HSE06 ΔSCF on r2SCAN geometries run on a-InGaZnO4 (low density, 5.24 g/cc), In atom (with a share of the trapped electrons; neighbours O at 2.08, 2.30, 2.40 and 2.42 Å; nearest metal Zn at 2.78 Å; 4.0 Å from the defect) at interstitial H (charge -1; as a hydroxyl; nearest metals Ga at 2.4 Å, Zn at 2.5 Å, Ga at 2.6 Å, Zn at 2.6 Å and Zn at 3.0 Å) (remark: not checked against measurements; a learned potential made the glass; metals trap two of the electrons, and in HSE06 such forms are almost never as stable as charge +1; includes a lasting rearrangement of the glass; without the cell's charged background, about 0.2 eV higher per unit of positive charge) finished: ΔBE(In 3d) relative to the In mean in the defect-free film = -0.15 eV
LAK ΔSCF on r2SCAN geometries run on amorphous In-Ga-O with In:Ga = 2:1, In atom (with a share of the trapped electrons; neighbours O at 2.09, 2.25, 2.35, 2.40, 2.42 and 2.46 Å; nearest metal In at 2.90 Å; 6.41 Å from the defect) at interstitial H (charge -1; as a hydroxyl; nearest metals Ga at 2.3 Å, In at 2.6 Å, Ga at 2.7 Å, In at 3.0 Å and Ga at 3.5 Å) (remark: not checked against measurements; a learned potential made the glass; it may ionize in a larger cell; metals trap two of the electrons, and in HSE06 such forms are almost never as stable as charge +1; includes a lasting rearrangement of the glass; without the cell's charged background, about 0.2 eV higher per unit of positive charge) finished: ΔBE(In 3d) relative to the In mean in the defect-free film = -0.62 eV
PBEsol ΔSCF on HSE06 geometries run on amorphous HfO2 on amorphous InGaZn4O7, In atom (bonded to 5 O at 2.06 to 2.28 Å; 1.6 Å into the amorphous InGaZn4O7 from the interface) in a stack (remark: atoms' shifts narrowly missed their lab check; one small model of the interface) finished: In 3d binding energy shift relative to the average inside the amorphous InGaZn4O7 = -0.20 eV, initial-state contribution to the In 3d core-level shift relative to the mean line inside the amorphous InGaZn4O7 = -0.22 eV, screening contribution to the In 3d binding energy shift relative to the average in the amorphous InGaZn4O7 interior = 0.02 eV
r2SCAN ΔSCF run on amorphous mixed oxide of indium, gallium and zinc in the atomic proportions 3:1:2, In atom (with a share of the trapped electrons; neighbours O at 2.15, 2.20, 2.24, 2.25 and 2.27 Å; nearest metal In at 3.13 Å; 1.78 Å from the defect) at an O vacancy (charge 0; the missing O was bonded to 3 In; nearest metals In at 1.8 Å, In at 1.8 Å, In at 2.1 Å, Ga at 3.6 Å and Zn at 3.7 Å) (remark: not checked against measurements; a learned potential made the glass) finished: ΔBE(In 3d) relative to the In mean in the defect-free film = -0.08 eV